Compound  Symmetry  Case  Theory  Remark  Result
WCr2PtC  P4/mmm  on the lattice of WCr2PtN  HSE06  -  net magnetization 0.0 μB per atom
SnGe4S3Te2  R3m  +0.8% biaxial strain in the (0001) plane  LDA  doubtful: it relaxed to a cell whose proportions differ from the given one's by over 8%  direction-averaged hole mass m_h (harmonic mean) 0.116 m₀; strain energy 0.959 meV/atom; average in-plane stress (σ_xx + σ_yy)/2 (tensile > 0) 0.832 GPa
CaZrIrAl  F-43m  -  HSE06  -  calculated E_g 1.7 eV
In2 La1 Mg1 Ni2  P-3m1  -  HSE06  doubtful: it includes the strain energy of another functional's geometry  ΔH_f -0.3 eV per atom